Simulation summary

Mg₃ZrTa₂Zn₃Sn₃ [#2]; r²SCAN; longitudinal speed of sound in a polycrystal 4.597 km/s; transverse speed of sound in a polycrystal 2.604 km/s; elastic Debye temperature 325.9 K
Y₄Ga₂N(001) slab [#139], 14.8 Å thick layer; GGA-PBEsol; density of states within about 0.2 eV of the Fermi level 0.512 states/eV per atom
BaSr₂Mg₂In₂ [#166]; PET-MAD-S 1.6 (machine-learned potential); volume 35.6 Å³/atom
HfZrGe₂O₈ [#6], neutral oxygen vacancy (site 1 of 8), 24-atom simulation cell; PBEsol0; theoretical widest gap near the Fermi level 3.450 eV; theoretical gap between filled and empty levels 3.450 eV
YScSe2 [R3m], (11-20) surface, 3.8 Å film; r²SCAN; surface energy 0.83 J/m2
MgCu₂SiS₂Se₂(110) slab [#42], 11.0 Å thick layer; BEEF-vdW (remark: doubtful: it includes the strain energy of another functional's geometry); surface energy 0.64 J/m2
Ti₃InN [#166], cadmium incorporated on the titanium sublattice, 1 out of 21; HSE; theoretical gap between filled and empty levels 0.000 eV
BaSe₂O₅ [#15]; HSE06+D3; lattice constant a 14.92 Å; lattice constant b 4.848 Å; lattice constant c 9.289 Å; density 4.668 g/cm³; mean distance to the nearest neighbour 1.830 Å; β of the conventional cell 127.4 °
KSnH(100) slab [#40], 9.3 Å thick layer; GGA-PBEsol; theoretical smallest direct gap 0.276 eV
InAl₅As₅Sb [#8], neutral aluminum vacancy (site 4 of 5), relative to the pure elements, supercell of 36 atoms; PET-OMat-S (machine-learned potential); formation energy 3.06 eV
FePdNi₄(100) slab [#12], 15.1 Å thick layer; r²SCAN; density of states within about 0.2 eV of the Fermi level 0.748 states/eV per atom; spin polarisation near the Fermi level -62.52 %; largest spin moment on one atom 3.227 μB
InTeH [#1]; DD-r²SCANH; theoretical widest gap near the Fermi level 2.454 eV; theoretical gap between filled and empty levels 2.454 eV